Computed values

compound; symmetry; method; result
FeNi3; Pmmn; DFT-r2SCAN; "states at the Fermi level per eV per atom of its element (Fe 3d) 0.23; states at the Fermi level per eV per atom of its element (Ni 3d) 0.75"
PtZr6N4; Cmcm; DFT-r2SCAN; "states at the Fermi level per eV per atom of its element (Pt 5d) 0.27; states at the Fermi level per eV per atom of its element (Zr 4d) 0.52; states at the Fermi level per eV per atom of its element (N 2p) 0.094"
Ba2TbReO6; Fm-3m; DFT-r2SCAN; "states at the Fermi level per eV per atom of its element (Ba 5d) 0.082; states at the Fermi level per eV per atom of its element (Tb 5d) 0.096; states at the Fermi level per eV per atom of its element (Re 5d) 2.34; states at the Fermi level per eV per atom of its element (O 2p) 0.23"
Sc3Ag2Sn4; C2/m; DFT-r2SCAN; "states at the Fermi level per eV per atom of its element (Sc 3d) 0.64; states at the Fermi level per eV per atom of its element (Ag 4d) 0.050; states at the Fermi level per eV per atom of its element (Sn 5s) 0.026; states at the Fermi level per eV per atom of its element (Sn 5p) 0.34"
Mn2Ni9Ga; P4/mmm; DFT-r2SCAN; "states at the Fermi level per eV per atom of its element (Mn 3d) 0.25; states at the Fermi level per eV per atom of its element (Ni 3d) 0.50; states at the Fermi level per eV per atom of its element (Ga 4s) 0.063; states at the Fermi level per eV per atom of its element (Ga 4p) 0.22"
TlSe-type InGaTe2; I4/mcm; r2SCAN+rVV10; "states at the Fermi level per eV per atom of its element (In 5s) 0.033; states at the Fermi level per eV per atom of its element (In 5p) 0.065; states at the Fermi level per eV per atom of its element (Ga 4s) 0.009; states at the Fermi level per eV per atom of its element (Ga 4p) 0.004; states at the Fermi level per eV per atom of its element (Te 5s) 0.006; states at the Fermi level per eV per atom of its element (Te 5p) 0.034"
RhIr2Sn4; C2/m; DFT-r2SCAN; "states at the Fermi level per eV per atom of its element (Rh 4d) 0.31; states at the Fermi level per eV per atom of its element (Ir 5d) 0.41; states at the Fermi level per eV per atom of its element (Sn 5s) 0.043; states at the Fermi level per eV per atom of its element (Sn 5p) 0.30"
Hf2Ta2Pd; I4/mmm; DFT-r2SCAN; "states at the Fermi level per eV per atom of its element (Hf 5d) 0.71; states at the Fermi level per eV per atom of its element (Ta 5d) 0.89; states at the Fermi level per eV per atom of its element (Pd 4d) 0.16"
Ti5Pt; Cmmm; DFT-r2SCAN; "states at the Fermi level per eV per atom of its element (Ti 3d) 0.67; states at the Fermi level per eV per atom of its element (Pt 5d) 0.14"
Cr2CoRu; Pmmm; DFT-r2SCAN; "states at the Fermi level per eV per atom of its element (Cr 3d) 1.10; states at the Fermi level per eV per atom of its element (Co 3d) 0.86; states at the Fermi level per eV per atom of its element (Ru 4d) 1.59"
Ti3TaNi12; P4/mmm; DFT-r2SCAN; "states at the Fermi level per eV per atom of its element (Ti 3d) 1.01; states at the Fermi level per eV per atom of its element (Ta 5d) 1.78; states at the Fermi level per eV per atom of its element (Ni 3d) 0.33"
TmRu3B2; P6/mmm; DFT-r2SCAN; "states at the Fermi level per eV per atom of its element (Tm 5d) 0.14; states at the Fermi level per eV per atom of its element (Ru 4d) 1.01; states at the Fermi level per eV per atom of its element (B 2p) 0.13"
Ba2SnGeTe5; Cmc2_1; r2SCAN+rVV10; "states at the Fermi level per eV per atom of its element (Ba 5d) 0.047; states at the Fermi level per eV per atom of its element (Sn 5s) 0.28; states at the Fermi level per eV per atom of its element (Sn 5p) 0.063; states at the Fermi level per eV per atom of its element (Ge 4s) 0.049; states at the Fermi level per eV per atom of its element (Ge 4p) 0.080; states at the Fermi level per eV per atom of its element (Te 5s) 0.005"
Sr3Ag3Au8; Immm; DFT-r2SCAN; "states at the Fermi level per eV per atom of its element (Sr 4d) 0.31; states at the Fermi level per eV per atom of its element (Ag 4d) 0.038; states at the Fermi level per eV per atom of its element (Au 5d) 0.050"
Ba4SbAs2; I-42d; r2SCAN+rVV10; "states at the Fermi level per eV per atom of its element (Ba 5d) 0.36; states at the Fermi level per eV per atom of its element (Sb 5s) 0.012; states at the Fermi level per eV per atom of its element (Sb 5p) 2.37; states at the Fermi level per eV per atom of its element (As 4s) 0.009; states at the Fermi level per eV per atom of its element (As 4p) 1.91"
YHfGa3; Cmcm; DFT-r2SCAN; "states at the Fermi level per eV per atom of its element (Y 4d) 0.62; states at the Fermi level per eV per atom of its element (Hf 5d) 0.74; states at the Fermi level per eV per atom of its element (Ga 4s) 0.009; states at the Fermi level per eV per atom of its element (Ga 4p) 0.13"